1. W2NbTaAs8 in Cm: DFT-r2SCAN mean distance from W to its 11 nearest neighbours 2.824 Å